First-principles data

## SnSi$_3$Ge$_4$ (space group Amm2), shear strain of +1.2% between the [100] and [001] directions
LDA results
strain energy per atom: 0.543 meV/atom
shear stress σ$_s$: 0.639 GPa

## LaN3O6 (space group R3m), -2.4% biaxial strain in the (0001) plane
MACE-MPA-0 (machine-learned potential) results
remark: doubtful: it relaxed to a cell whose proportions differ from the given one's by over 8%
strain energy per atom: 4.353 meV/atom
average in-plane stress (σ$_{xx}$ + σ$_{yy}$)/2 (tensile > 0): -2.012 GPa

## InGa$_3$N$_4$ (space group P6$_3$mc), shear strain of +2.25% between the [1-100] and [0001] directions
PET-OMat-S (machine-learned potential) results
strain energy per atom: 1.638 meV/atom
shear stress σ$_s$: 1.799 GPa

## ScAlO3 (space group R3c), -0.8% biaxial strain in the (0001) plane
PET-MAD-S 1.6 (machine-learned potential) results
strain energy per atom: 2.030 meV/atom
average in-plane stress (σ$_{xx}$ + σ$_{yy}$)/2 (tensile > 0): -4.134 GPa

## VMnAl$_2$B$_2$ (space group Amm2), -1% equibiaxial strain in (001)
PET-OMat-S (machine-learned potential) results
strain energy per atom: 2.173 meV/atom
average in-plane stress (σ$_{xx}$ + σ$_{yy}$)/2 (tensile > 0): -3.300 GPa

## θ-Al$_2$O$_3$, +1.6% equibiaxial strain in (001)
GGA-PBEsol results
strain energy per atom: 5.766 meV/atom
average in-plane stress (σ$_{xx}$ + σ$_{yy}$)/2 (tensile > 0): 6.135 GPa

## 2H-SiC, uniaxial strain ∥ [1-100]: -1.2%
GGA-PBEsol results
strain energy per atom: 2.255 meV/atom
uniaxial tensile stress (negative in compression): -5.777 GPa

## LiYCu$_4$ (space group F-43m), -2.25% strain along [110], no Poisson relaxation
MACE-MPA-0 (machine-learned potential) results
strain energy per atom: 3.054 meV/atom
uniaxial tensile stress (negative in compression): -2.857 GPa

## zinc-blende InAs (space group F-43m), +2% uniaxial strain along [111], other dimensions held
r²SCAN results
strain energy per atom: 3.651 meV/atom
uniaxial tensile stress (negative in compression): 2.024 GPa

## SiO$_2$ (space group Ima2), -1.6% equibiaxial strain in (001)
non-SCC DFTB (tight binding) results
strain energy per atom: 3.537 meV/atom
average in-plane stress (σ$_{xx}$ + σ$_{yy}$)/2 (tensile > 0): -2.112 GPa

## CoPdNi2 (space group Pmm2), +2.4% biaxial strain in the (010) plane, other dimensions held
EAM (force field) results
strain energy per atom: 14.69 meV/atom
average in-plane stress (σ$_{xx}$ + σ$_{yy}$)/2 (tensile > 0): 7.525 GPa

## Mo$_4$S$_6$TeSe, isolated sheet, biaxial in-plane strain ε = -1.5%
Stillinger-Weber (force field) results
strain energy per atom: 5.294 meV/atom
mean in-plane stress (σ$_{xx}$ + σ$_{yy}$)/2 (negative in compression): -1.984 N/m

## MgCdZnO$_3$ (space group Cm), uniaxial strain ∥ [001]: +3%
MACE-MPA-0+D3(BJ) (machine-learned potential) results
strain energy per atom: 1.689 meV/atom
uniaxial tensile stress (negative in compression): 1.438 GPa

## GaAl3N4 (space group P3m1), +1.6% uniaxial strain along [0001]
GGA-PBEsol results
strain energy per atom: 2.794 meV/atom
uniaxial tensile stress (negative in compression): 5.376 GPa

## wurtzite InP, -3% equibiaxial strain in (11-20)
PET-OMat-S+D3(BJ) (machine-learned potential) results
strain energy per atom: 16.52 meV/atom
average in-plane stress (σ$_{xx}$ + σ$_{yy}$)/2 (tensile > 0): -3.364 GPa

## MgCdSnGeO6 (space group R3), +1% uniaxial strain along [1-100]
PET-MAD-S 1.6 (machine-learned potential) results
strain energy per atom: 0.838 meV/atom
uniaxial tensile stress (negative in compression): 2.526 GPa

## BaSrZr$_2$O$_6$ (space group P4/mmm), +1.5% equibiaxial strain in (001)
GGA-PBE results
strain energy per atom: 6.364 meV/atom
average in-plane stress (σ$_{xx}$ + σ$_{yy}$)/2 (tensile > 0): 4.689 GPa

## Fe3PtNi (space group P4mm), +0.8% uniaxial strain along [001]
PET-OMat-S (machine-learned potential) results
strain energy per atom: 0.210 meV/atom
uniaxial tensile stress (negative in compression): 0.663 GPa

## GaSb, +2.4% equibiaxial strain in (110)
MACE-MPA-0+D3(BJ) (machine-learned potential) results
strain energy per atom: 10.79 meV/atom
average in-plane stress (σ$_{xx}$ + σ$_{yy}$)/2 (tensile > 0): 2.452 GPa

## BiSbTe2 (space group P3m1), +2.4% uniaxial strain along [1-100]
LDA results
strain energy per atom: 2.618 meV/atom
uniaxial tensile stress (negative in compression): 1.071 GPa

## LaPbAlTiO$_6$ (space group F-43m), uniaxial strain ∥ [001]: +2%
MACE-MPA-0+D3(BJ) (machine-learned potential) results
strain energy per atom: 3.148 meV/atom
uniaxial tensile stress (negative in compression): 4.263 GPa

## WMoO$_6$ (space group P4/n), +1.5% equibiaxial strain in (001)
GGA-PBE results
strain energy per atom: 1.600 meV/atom
average in-plane stress (σ$_{xx}$ + σ$_{yy}$)/2 (tensile > 0): 2.072 GPa

## NbWV$_2$O$_8$ (space group P2/m), uniaxial strain ∥ [100]: -1.5%
MACE-MPA-0 (machine-learned potential) results
remark: doubtful: it relaxed to a cell whose proportions differ from the given one's by over 8%
strain energy per atom: 0.882 meV/atom
uniaxial tensile stress (negative in compression): -1.613 GPa

## InVN$_2$Cl$_2$ (space group Cm), -3% equibiaxial strain in (100)
LDA results
strain energy per atom: 13.73 meV/atom
average in-plane stress (σ$_{xx}$ + σ$_{yy}$)/2 (tensile > 0): -4.485 GPa